## Pm-3m MgAu(100) on Pm-3n Nb3Au(100)
r2SCAN+rVV10 results
interface separation energy: 3.20 J/m2
shortest interfacial contact distance: 2.75 angstrom
contact potential difference: 0.26 eV